| compound | space group | method | result |
|---|---|---|---|
| La2Re3B7 | Pcca | DFT (r2SCAN) | imaginary part of the interband dielectric function at 3 eV 15; imaginary part of the interband dielectric function at 5 eV 11 |
| silver niobium sulfide (AgNb2S4) | P3m1 | r²SCAN+rVV10 | imaginary part of the interband dielectric function at 0.5 eV 0.02; imaginary part of the interband dielectric function at 0.75 eV 0.00; imaginary part of the interband dielectric function at 1 eV 0.01; imaginary part of the interband dielectric function at 1.25 eV 2.8; imaginary part of the interband dielectric function at 1.5 eV 5.2; imaginary part of the interband dielectric function at 2 eV 5.0 |
| ScTaCoRu | F-43m | DFT (r2SCAN) | imaginary part of the interband dielectric function at 3 eV 22; imaginary part of the interband dielectric function at 5 eV 16 |
| ZrPd5Ge | P4/mmm | DFT (r2SCAN) | imaginary part of the interband dielectric function at 3 eV 15; imaginary part of the interband dielectric function at 5 eV 9.3 |
| Ti2Pt9Ga intermetallic | P4/mmm | DFT (r2SCAN) | imaginary part of the interband dielectric function at 3 eV 27; imaginary part of the interband dielectric function at 5 eV 7.1 |
| VWCoIr intermetallic | Pmmm | DFT (r2SCAN) | imaginary part of the interband dielectric function at 0.5 eV 51; imaginary part of the interband dielectric function at 0.75 eV 35; imaginary part of the interband dielectric function at 1 eV 32; imaginary part of the interband dielectric function at 1.25 eV 38; imaginary part of the interband dielectric function at 1.5 eV 40; imaginary part of the interband dielectric function at 2 eV 38 |
| CeNi2Sn2 | I4/mmm | DFT (r2SCAN) | imaginary part of the interband dielectric function at 3 eV 11; imaginary part of the interband dielectric function at 5 eV 11 |
| Y2RhGa3 intermetallic | Cm | DFT (r2SCAN) | imaginary part of the interband dielectric function at 3 eV 13; imaginary part of the interband dielectric function at 5 eV 8.0 |
| BaFSb | P2_1/m | r²SCAN+rVV10 | imaginary part of the interband dielectric function at 3 eV 3.3; imaginary part of the interband dielectric function at 5 eV 4.6 |
| RhBiSb | P21/c | DFT (r2SCAN) | imaginary part of the interband dielectric function at 0.5 eV 23; imaginary part of the interband dielectric function at 0.75 eV 34; imaginary part of the interband dielectric function at 1 eV 31; imaginary part of the interband dielectric function at 1.25 eV 26; imaginary part of the interband dielectric function at 1.5 eV 24; imaginary part of the interband dielectric function at 2 eV 26 |
| Pd12AlBi3 intermetallic | P4/mmm | DFT (r2SCAN) | imaginary part of the interband dielectric function at 3 eV 12; imaginary part of the interband dielectric function at 5 eV 7.0 |
| Ba2Ag15Sn2 | R-3m | DFT (r2SCAN) | imaginary part of the interband dielectric function at 3 eV 4.3; imaginary part of the interband dielectric function at 5 eV 4.6 |
| La2MgIr2 intermetallic | C2/c | DFT (r2SCAN) | imaginary part of the interband dielectric function at 0.5 eV 61; imaginary part of the interband dielectric function at 0.75 eV 36; imaginary part of the interband dielectric function at 1 eV 27; imaginary part of the interband dielectric function at 1.25 eV 25; imaginary part of the interband dielectric function at 1.5 eV 25; imaginary part of the interband dielectric function at 2 eV 19 |
| CaY2In3 intermetallic | P4/mmm | DFT (r2SCAN) | imaginary part of the interband dielectric function at 0.5 eV 15; imaginary part of the interband dielectric function at 0.75 eV 22; imaginary part of the interband dielectric function at 1 eV 35; imaginary part of the interband dielectric function at 1.25 eV 31; imaginary part of the interband dielectric function at 1.5 eV 27; imaginary part of the interband dielectric function at 2 eV 27 |
| NSi3V5 | P6_3/mcm | DFT (r2SCAN) | imaginary part of the interband dielectric function at 3 eV 12; imaginary part of the interband dielectric function at 5 eV 9.1 |
| Y2Pt4InSn3 intermetallic | P-4m2 | DFT (r2SCAN) | imaginary part of the interband dielectric function at 3 eV 10; imaginary part of the interband dielectric function at 5 eV 7.2 |
| Sc2Ni4ZnGa3 intermetallic | P-4m2 | DFT (r2SCAN) | imaginary part of the interband dielectric function at 3 eV 12; imaginary part of the interband dielectric function at 5 eV 6.0 |
| Bi | Cmmm | r²SCAN+rVV10 | imaginary part of the interband dielectric function at 3 eV 0.80; imaginary part of the interband dielectric function at 5 eV 0.34 |
| YAg2Zn4 intermetallic | I4/mmm | DFT (r2SCAN) | imaginary part of the interband dielectric function at 0.5 eV 40; imaginary part of the interband dielectric function at 0.75 eV 27; imaginary part of the interband dielectric function at 1 eV 29; imaginary part of the interband dielectric function at 1.25 eV 35; imaginary part of the interband dielectric function at 1.5 eV 24; imaginary part of the interband dielectric function at 2 eV 19 |
| Co4Zn3 intermetallic | I4/mmm | DFT (r2SCAN) | imaginary part of the interband dielectric function at 3 eV 12; imaginary part of the interband dielectric function at 5 eV 7.1 |
| Ca5Cu2Cd | I4/mcm | DFT (r2SCAN) | imaginary part of the interband dielectric function at 0.5 eV 70; imaginary part of the interband dielectric function at 0.75 eV 44; imaginary part of the interband dielectric function at 1 eV 39; imaginary part of the interband dielectric function at 1.25 eV 21; imaginary part of the interband dielectric function at 1.5 eV 14; imaginary part of the interband dielectric function at 2 eV 7.5 |
| CuAl2 | I41/amd | DFT (r2SCAN) | imaginary part of the interband dielectric function at 0.5 eV 53; imaginary part of the interband dielectric function at 0.75 eV 43; imaginary part of the interband dielectric function at 1 eV 65; imaginary part of the interband dielectric function at 1.25 eV 58; imaginary part of the interband dielectric function at 1.5 eV 39; imaginary part of the interband dielectric function at 2 eV 32 |
| calcium ruthenium arsenide (CaRu6As4) | P-6m2 | DFT (r2SCAN) | imaginary part of the interband dielectric function at 3 eV 16; imaginary part of the interband dielectric function at 5 eV 9.0 |
| hafnium nickel arsenide (Hf2NiAs2) | P6_3/mmc | DFT (r2SCAN) | imaginary part of the interband dielectric function at 3 eV 15; imaginary part of the interband dielectric function at 5 eV 10 |